ωB97M-V//ωB97X-D3(BJ) gives gaseous Mg(iPr)2 (name: diisopropylmagnesium) a Mg 3s character of the added electron's orbital in the geometry-optimised anion of 42 %, a C 2p character of the added electron's orbital in the geometry-optimised anion of 13 %, a C 2s character of the added electron's orbital in the geometry-optimised anion of 6 %, an excess-electron orbital weight outside the occupied free-atom shells (relaxed anion) of 38 % and a root-mean-square orbital radius r_rms of the excess electron (relaxed anion) of 2.9 angstrom.